First-principles data

Crystal  Space group  Case  Theory  Remark  Result
VGe2 (vanadium digermanide)  P6222, no. 180  (0001) slab, t_film = 8.8 Å  LDA  -  computed band gap 0.0 eV
wurtzite magnesium selenide(10-10) slab  -  t_film = 7.3 Å  LDA  -  electron affinity 3.8 eV
PtPdSi  I-4m2, no. 119  point defect V_Pt^0, 24-atom supercell, referenced to the pure elements  PET-MAD-S 1.6 (machine-learned potential)  doubtful  defect formation energy 2.0 eV
Ga3P2As  P3m1  (11-20) surface, 3.9 Å film  PBEsol  -  electron affinity 3.8 eV
ordered Cd0.5Zn0.5S(11-20) slab  R3m, no. 160  t_film = 9.8 Å  LDA  -  ionization energy 6.1 eV
Hf2RuNi(110) slab  P4/mmm, no. 123  t_film = 6.7 Å  WC  -  density of states within about 0.2 eV of the Fermi level 0.669 states/eV per atom
thenardite (Na2SO4)  Fddd  Cd substituting for Na, 1 in 8  r²SCAN  -  substitution energy 4.0 eV
ordered Sn0.25Si0.75  Fmm2, no. 42  -  PET-MAD-S 1.6 (machine-learned potential)  -  volume 25 Å³/atom
MnCu(10-10) slab  R-3m, no. 166  t_film = 4.2 Å  rev-vdW-DF2  doubtful  density of states within about 0.2 eV of the Fermi level 1.333 states/eV per atom
SnPb2SeTe2(10-10) slab  P-3m1, no. 164  t_film = 15.4 Å  PBEsol  -  mean distance to the nearest neighbour 2.990 Å; distance between the film's outermost nuclei 14.21 Å; shortest distance between two atoms 2.851 Å
ordered Al0.7In0.1Ga0.2P  Pm, no. 6  -  r2SCAN+D3(BJ)-ATM  doubtful  mean electron mass 0.35 m_e
Sc2PBr3  P4/mmm, no. 123  -  PBE  -  density of states within about 0.4 eV of the Fermi level 0.327 states/eV per atom